When the Os_Sn defect in rutile SnO2 (charge +3, spin 1/2, about D2h symmetry, nucleus: Sn with 6 O at 2.03 to 2.18 Å, 3.24 Å from the atom with the most spin, mean of 2 alike) is calculated with DD-PBE0 on HSE06 geometries, the net unpaired spin inside the atomic Voronoi polyhedron is 0.019 electrons.
When an O atom (bonded to 1 In, 1 Ga and 1 Zn; to 1 In, 1 Ga and 2 Zn without the defect; 2.29 Å from the defect) at an O vacancy holding one H (charge -1; as H on metal; the missing O was bonded to 2 Ga and 2 Zn; nearest metals Zn at 1.3 Å, Ga at 1.9 Å, Ga at 2.4 Å, Zn at 2.5 Å and Zn at 2.9 Å) in amorphous phase of In-Ga-Zn-O with 1:1:4 cation stoichiometry is calculated with LAK on r2SCAN geometries (remark: such values missed their lab check; a learned potential made the glass; metals trap two of the electrons, and in HSE06 such forms are almost never as stable as charge +1), the electric quadrupole coupling constant C_Q of the O-17 nucleus is 3.94 MHz.